CsKMg2P2 [P4mm]; r²SCAN+rVV10; electrons per atom (filled shells, Cs 5p): 5.9; band centre from the valence band top (filled shells, Cs 5p): -9.12 eV; electrons per atom (filled shells, K 3p): 6.0; band centre from the valence band top (filled shells, K 3p): -14.71 eV; electrons per atom (filled shells, P 3p): 5.0; band centre from the valence band top (filled shells, P 3p): -1.30 eV
tetragonal AuSn$_5$As$_4$ [I4/mmm, No. 139]; r2SCAN; states at the Fermi level: 0.40 per eV per atom
RbAgYCl5 [C2/c]; HSE06; calculated band gap: 4.9 eV
monoclinic C$_{13}$H$_{12}$O$_3$ [P2$_1$, No. 4]; r²SCAN with spin–orbit coupling; r2SCAN gap with the coupling: 2.97 eV